Computed values

rSCAN run on Nb2W2RuC5 (No. 156) finished: electronic DOS in a window of about ±0.2 eV centered on the Fermi energy = 0.344 states/eV per atom